DFT results

At the GGA-PBEsol level, a film, in (11-20) orientation, of AuGaZr (around 9 angstroms thick, outermost gold swapped out for copper) shows an average DOS within approximately ±0.2 eV of the Fermi level of 0.939 states/eV per atom.
According to GGA-PBEsol, the (10-11) surface of Co7Pt6 [R-3m] (8.1 Å film) has an average DOS within approximately ±0.2 eV of the Fermi level of 1.131 states/eV per atom, a spin polarization around the Fermi energy of -73.85 % and a maximum local spin moment of 2.016 μ_B.
At the GGA-PBEsol level, the (100) surface of BiPd₄Pt₄ [I4/mmm] (4.2-Å-thick slab) shows an average DOS within approximately ±0.2 eV of the Fermi level of 1.793 states/eV per atom.
According to GGA-PBEsol, the (110) surface of CaZnSn [F-43m] (11.7 Å film) has an average DOS within approximately ±0.2 eV of the Fermi level of 0.221 states/eV per atom.
According to r²SCAN, the (110) surface of In₅La₄Y [P4/mmm] (5.4-Å-thick slab) has an average DOS within approximately ±0.2 eV of the Fermi level of 0.850 states/eV per atom.
At the PBEsol+SOC level, the (010) surface of CoSiTi [P2₁/m] (3.6-Å-thick slab) shows an average DOS within approximately ±0.2 eV of the Fermi level of 0.898 states/eV per atom, a maximum local spin moment of 0.526 μ_B and a highest atom-resolved orbital moment mL in absolute value of 0.002 μ_B.
At the r²SCAN level, AuCa₆Sb₂ [P-62m] (remark: doubtful: the k-mesh, or the interpolation on it, may be too coarse) shows an average DOS within approximately ±0.2 eV of the Fermi level of 0.250 states/eV per atom.
At the HSE12 level, the (100) surface of CuGa₃Gd [I4mm] (4.1-Å-thick slab) (remark: doubtful) shows an average DOS within approximately ±0.2 eV of the Fermi level of 0.229 states/eV per atom.